Simulation summary

SevenNet-l3i5 (machine-learned potential) gives K$_{3}$RbTa$_{4}$O$_{12}$ in No. 5 a volume of 16.6 Å³ per atom.
DFT (PBEsol) gives the (10-10) surface of TiTaN2 in P-3m1 (12.7 Å film) a work function of 4.18 eV.
DFT (PBE) predicts that MgZnSi2N4 in Pc (remark: doubtful: it includes the strain energy of another functional's geometry) has a formation energy of -0.92 eV per atom.
optB88-vdW gives HfSnSe$_{2}$Te$_{2}$ in No. 6 a computed band gap of 0.00 eV.
MACE-MPA-0+D3(BJ) (machine-learned potential) gives a neutral Zn-site vacancy (V$_\text{Zn}$) in zinc monoxide in No. 71 (under -1% of biaxial strain in the (110) plane, 32-atom cell, O-rich) a formation energy of 0.14 eV.
DFT (PBE) predicts that a (1 1 0) slab of L21 Ni$_{2}$MnSn (4.3 Å film) has a surface energy of 1.24 J/m².
DFT (PBE) gives Mg$_{14}$SiGeN$_{12}$ in No. 23 a computed band gap of 1.50 eV.
PBEsol+D3(BJ) predicts that a (1 1 0) slab of zinc-blende gallium mononitride in No. 216 (6.4 Å film) has an electron affinity of 4.16 eV. Experiment gives GaN (P63mc) an electron affinity of 4.1 eV.
DFT (PBE) gives Ta2NbC3 in I4/mmm a lattice constant a of 3.166 Å and a lattice constant c of 13.46 Å.
HSEsol gives a 2D sheet of GeBi$_{2}$Te$_{4}$ in No. 166 (2 layers) a computed smallest direct gap of 0.983 eV. In the lab, bulk GeBi2Te4 (R-3m) shows a band gap of 0.18 eV.
DFT (PBE) gives a (1 0 0) slab of LaRu$_{2}$As$_{2}$ in No. 139 (6.3 Å film) (remark: doubtful: it includes the strain energy of another functional's geometry) a surface energy of 1.46 J/m².
DFT-LDA gives a (0001) film of Rh (about 11 Å thick) a density of states within about 0.2 eV of the Fermi level of 1.649 states/eV per atom.